DFT results

r²SCAN molecular dynamics predicts that one impact of a neutral 35 eV Ar atom on Mo(110) with 0.5 ML O in threefold hollows, (2×1) (incident along the normal, aimed at a point 0.1 Å from the highest Mo atom, on a line that passes 1.77 Å from O 1.1 Å above the top and 1.78 Å from O 1.1 Å above the top, slab at 0 K, depths below the host's highest atom, negative above it) (remark: one trajectory, not a mean) has a kinetic energy of the projectile (at 1 fs) of 35.03 eV, a kinetic energy of the projectile (at 6 fs) of 34.92 eV, a kinetic energy of the projectile (at 11 fs) of 34.29 eV, a kinetic energy of the projectile (at 16 fs) of 31.54 eV, a kinetic energy of the projectile (at 22.4 fs) of 15.40 eV and a kinetic energy of the projectile (at 24.7 fs) of 5.62 eV. LAK on r²SCAN geometries gives a Zn atom (bonded to 4 O at 1.88 to 2.28 Å) in a-InZnO (In:Zn = 1:2) (defect-free, quenched sample 6) (remark: such values missed their lab check; a learned potential made the glass) a quadrupole coupling C_Q of ⁶⁷Zn of 33.7 MHz. DFT-HSE06 gives polar orthorhombic (Pca21) HfO2 with La on 6.25% of the cation sites and compensating vacancies on 1.56% of the O sites, with the dopants filling adjacent cation planes in turn, normal to the polar phase's c axis (stress-free, Hf30La2O63 cell, single domain, axis 1 the long one and 3 along the polarization as counted from fluorite) (remark: not checked against measurements) a piezoelectric constant d33 of -2.2 pm/V, a piezoelectric constant d31 of -4.5 pm/V, a piezoelectric constant d32 of -1.6 pm/V, a piezoelectric constant d15 of -4.0 pm/V, a piezoelectric constant d24 of 5.7 pm/V and a piezoelectric constant d33,f of a clamped film (along c) of -3.84 pm/V. DFT-r2SCAN predicts that Pt on Ta's site in amorphous TaB2 (mean over sites) (remark: not checked against measurements; a learned potential made the glass) has a substitution energy (against bulk Pt and bulk Ta) of 1.82 eV. harmonic transition-state theory on RPBE//rev-vdW-DF2 predicts that the reaction TiCpCl3* → Ti(cyclo[CCHCHCHCH])Cl3* + H* on Si/Ti-terminated C54-TiSi2(131) (axes a < b < c) (remark: an adsorbate's ring lies on the surface, and has nearly left its metal; close to its periodic image, so may depend on the cell's size; the barrier may be too low, as DFT didn't follow the whole path; a much lower path may exist; it probably has a faster way to split) has a log10 of the backward rate constant in s⁻¹ (300 °C, per site at unit coverages) of 4.5. r²SCAN+rVV10 on rev-vdW-DF2 geometries predicts that an ordered monolayer of the carboxylic acid C12H22O2 (R-COOH → RCOO* + H*, R = undec-10-enyl, H* on a surface anion) on bare wurtzite ZnO(10-10) (3.98 molecules per nm², 2 per cell) (remark: this kind of calculation missed its lab check; such changes were mostly too negative) has a change in work function on coating (the step in the vacuum level, with no band bending) of -0.12 eV. PBEsol ΔSCF on r²SCAN+rVV10 geometries predicts that an I atom (bonded to Si, and to Ru of the surface; one of 3 alike) of intact adsorbed SiI4 on 0.25 ML O(hcp)/Ru(0001)-(2×2) (coverage 0.99 per nm²) (remark: not checked against measurements; at best metastable, as a reacted form is lower) has a core-level I 3d5/2 binding-energy shift (relative to I bonded to Si in gaseous SiI4, after adding the adsorbate-free surface's work function) of -1.48 eV. DD-r²SCAN predicts that a Sn_Mg center in magnesium oxide MgO (net spin 1 μB at charge +1 and 0 μB at charge 0) (remark: one charge is never the lowest (negative U)) has a transition level above valence band (+1/0) of 5.61 eV and a transition level below conduction band (+1/0) of 3.01 eV. harmonic transition-state theory on r²SCAN+rVV10//rev-vdW-DF2 predicts that the reaction W(CH3)6* + O* → W(CH2)(CH3)5* + OH* on the W(110) surface (remark: the same calculation in rev-vdW-DF2 missed its lab check on barriers) has a log10 of the forward rate constant in s⁻¹ (200 °C, per site at unit coverages) of 0.4, a log10 of the forward rate constant in s⁻¹ (300 °C, per site at unit coverages) of 2.4, a log10 of the forward rate constant in s⁻¹ (400 °C, per site at unit coverages) of 3.9 and a log10 of the backward rate constant in s⁻¹ (300 °C, per site at unit coverages) of -15.3. r²SCAN+rVV10 predicts that the removal of one surface atom as Nb(g) on O-covered Nb(110) at a coverage of 19.6 O atoms/nm², starting from the clean surface (0.92 nm² cell) (remark: not checked against measurements; a rebuilt layer, which a real surface needn't reach; an upper bound) has a removal energy (at the easiest site found, with any ligands taken from the surface) of 8.15 eV. PBEsol ΔSCF on r²SCAN geometries gives F on O's site next to a vacancy of Zr in ZrSiO4 [I41/amd] (charge -1, atom: O with 1 O at 1.49 Å and 1 Si at 1.70 Å, 1.9 Å from the defect) (remark: such values missed their lab check; less sure, as charge may have moved towards the hole) a core-level O 1s binding-energy shift (relative to the perfect crystal) of 1.53 eV. DFT-r2SCAN gives the Sn-for-Si substitution in the near-interface region of SiO2 on polar-oriented 4H-SiC (1.2 Å into the amorphous SiO2 from interface 2, the C face, (000-1), of 4H-SiC against SiO2, at a site bonded to 1 C + 3 O, Fermi level at the VBM of 4H-SiC, against grey Sn and Si) (remark: one site in one model; not checked against measurements) a formation energy (charge 0) of 5.33 eV.